DFT results

Crystal & Space group & System & Method & Remark & Result \\
\hline
an As vacancy with added F near the interface of Al2O3 on Ga-terminated GaAs(001) & - & 1.7 Å into the GaAs from interface 1, the upper cation-terminated (001) face of GaAs against Al2O3 & HSE06 & one site in one model; its depth differs with its charge & net spin magnetic moment in charge state -1 1 μB; d$_{min}$ of the F atom (bond to Ga, q = -1) 1.790 Å; net atomic charge on the F atom from IAO population analysis, charge state -1 -0.54 e; largest atomic Hirshfeld spin population, on Ga, charge state -1 0.18 μB \\
amorphous indium zinc oxide with an atomic In:Zn ratio of 1:2 & - & O atom (bonded to 1 In and 3 Zn at 1.97 to 2.16 Å), non-defective cell, melt-quench realization 3 & r²SCAN & such values missed their lab check; a learned potential made the glass & NQCC C_Q for ¹⁷O -1.73 MHz; EFG asymmetry parameter η 0.72 \\
a-SiO$_2$ (4.1 Si-CH$_3$/nm²) & - & N atom (bonded to O and Si of the surface) of adsorbed atomic N, adsorbed at a surface density of 0.69 × 10¹⁴ per cm² & PBEsol ΔSCF on r²SCAN+rVV10 geometries & its lab check passed, but had no case like this; one small patch, and a learned potential made the glass; at best metastable, as a reacted form is lower; a bond of the surface opens; less sure, as electrons probably drifted into a level that the hole pulls down; about the mean of a spin-split line & E$_B$(N 1s) (adsorbate-free surface E$_{vac}$ = 0, calibrated to one experimental line) 404.34 eV \\
α-Ge & - & In–In complex (In$_\text{Ge}$–In$_\text{Ge}$), net spin moment: 1 μB for charge -1, 0 μB for charge -2 & r²SCAN & the pair isn't bound at some charges; one charge would lose its carrier to a band; such energies were too low in their lab check & vertical absorption energy for exciting an electron from the defect at charge -2 to the conduction band 0.10 eV; photon energy of vertical emission on hole capture at charge -2, if radiative 0.34 eV \\
bond-breaking step Ir(CH$_2$CHCH$_2$)(CO)$_3$* → Ir(CH$_2$CHCH)(CO)$_3$* + H* on oxygen-precovered iridium (111), 7.4 O nm⁻² & - & in-plane cell area 1.61 nm² & optB88-vdW//rev-vdW-DF2 & the same calculation in rev-vdW-DF2 missed its lab check on clean surfaces' barriers; the barrier may be far too high, as the path may not begin at the reactant's lowest pose; the clean surface was searched harder than the layer & coverage-induced shift of the transition-state energy from its clean-surface value, both relative to the gas phase 2.01 eV \\
Mo(CO)6 on Mo(321) with 10.8 preadsorbed H atoms per nm² & - & in-plane cell area 1.67 nm² & RPBE//rev-vdW-DF2 & the same calculation in rev-vdW-DF2 missed its lab check on clean surfaces; it may split as it lands; an adsorbed state may be short-lived & coverage-induced change in adsorption energy from the clean surface (positive if weaker) 1.94 eV \\
wurtzite ZnO & P63mc & As on O's site, net spin 1 μB at charge +2 and 2 μB at charge +1, in a metastable form at charge +2 & DD-r²SCAN & one charge is never the lowest (negative U); a lower electronic state was found; from an extrapolated curve; such barriers missed their lab check, and real ones can be far lower & ΔE$_b$ for electron capture, q = +2 (classical, from potential energy curves along the configuration coordinate) 1.67 eV \\
Co-doped zinc-blende ZnO (8.33% of cations replaced) & - & zero stress, one Zn$_{44}$Co$_4$O$_{48}$ special quasirandom structure (SQS) & PBEsol & not checked against measurements; an electronic state is unsure & a lattice parameter 4.544 Å \\
RuTi & Pm$\bar{3}$m, #221 & substitutional Ni impurity at the Ru site & r²SCAN & - & Ni Bader charge -0.91 e; local magnetic moment on Ni 0.85 μB; relaxation volume -1.4 Å^3; shortest Ni-Ti interatomic distance 2.65 Å; shortest Ni-Ru interatomic distance 3.05 Å \\
baddeleyite-type HfO$_2$ & - & Lu–Lu complex (Lu$_\text{Hf}$–Lu$_\text{Hf}$), total magnetic moment 1 μB for q = -1 and 0 μB for q = -2, metastable configuration at q = -2 & DD-r²SCAN & one charge is never the lowest (negative U); the pair isn't bound at some charges; the host also self-traps holes; from an extrapolated curve; such barriers missed their lab check, and real ones can be far lower & ΔE$_b$ for hole capture, q = -2 (classical, from potential energy curves along the configuration coordinate) 0.02 eV; E$_b$ (Marcus), hole capture, q = -2 0.01 eV \\
4H-SiC & - & Ge–As complex (Ge$_\text{Si}$–As$_\text{Si}$), 4H, q = +1, Si site with 4 C at 1.88–1.89 Å and Si site with 4 C at 1.89–1.90 Å & r²SCAN & - & net Bader charge of one silicon atom located 3.9 Å from the centre of the defect 2.78 e; mean Bader charge per atom for 2 Si atoms lying 4.1 Å from the defect center 2.77 e; mean Bader charge per atom for 2 Si atoms lying 4.5 Å from the defect center 2.79 e \\
manganese adatom on rhodium (111) & - & without surface reaction & PBEsol & the same calculation in r2SCAN+rVV10 missed its lab check & adatom binding energy E$_b$, free-atom reference (positive = bound) 3.98 eV \\
beta-Ga2O3 & C2/m & Na on Ga's site, on the Ga site with 6 O neighbours at a mean 2.00 Å, net spin 2 μB at charge +2 and 1 μB at charge +1 & r²SCAN & one charge would lose its carrier to a band; this method missed its lab check & (2+/+) CTL above the VBM -0.13 eV; (2+/+) CTL below the CBM 3.15 eV \\
amorphous indium gallium oxide with an atomic In:Ga ratio of 1:5 & - & In atom (bonded to 6 O; 3.65 Å from the defect) at interstitial H (charge -1; as a hydroxyl; nearest metals Ga at 2.3 Å, Ga at 2.8 Å, Ga at 2.8 Å, Ga at 2.8 Å and Ga at 3.2 Å) & HSE06 on r²SCAN geometries & such values missed their lab check, which had only other elements; a learned potential made the glass; the structure isn't a minimum in HSE06; metals trap two of the electrons, and in HSE06 such forms are almost never as stable as charge +1 & indium-115 quadrupolar coupling C_Q 162 MHz \\
amorphous indium zinc oxide with an atomic In:Zn ratio of 2:1 & - & In atom (bonded to 5 O; to 6 O without the defect; 2.96 Å from the defect) at interstitial H (charge +1; as a hydroxyl; nearest metals Zn at 2.5 Å, In at 2.6 Å, In at 2.6 Å, Zn at 2.7 Å and In at 2.8 Å) & r²SCAN & not checked against measurements; a learned potential made the glass; without the cell's charged background, about 0.2 eV higher per unit of positive charge; with the core hole its sign may differ & In 1s BE shift (initial state only) vs. mean In BE of the defect-free film 0.31 eV; initial-state chemical shift of the In 1s XPS binding energy from the same atom's defect-free value 0.12 eV \\
adsorbate-free Pd(111) surface & - & ordered monolayer of the amine C18H39N (R-NH2 → RNH2*, R = octadecyl), 1-molecule cell, 5.09 molecules/nm² & optB88-vdW on rev-vdW-DF2 geometries & not checked against measurements; r2SCAN+rVV10's magnetism here may be an artefact; noisy by about 0.05 eV & work function of the unfunctionalized surface 5.60 eV \\